Calculated properties

the gas-phase ion-pair formation e⁻ + NC4H8 → C4H7N⁺ (SMILES C1=NCCC1) + H⁻ + e⁻, parent molecule: the neutral radical of the pyrrolidino ligand; PBE0-D3(BJ)//ωB97X-D3(BJ) (remark: not checked against measurements); thermochemical threshold at 0 K 9.77 eV
dissociative ionization of gaseous Fe(CO)2(NO) by electron impact to give Fe(CO)2 + NO⁺ + 2 e⁻; ωB97M-V//ωB97X-D3(BJ) (remark: not checked against measurements; the double hybrid and the other functionals disagree; spin-contaminated); thermochemical threshold at 0 K 11.28 eV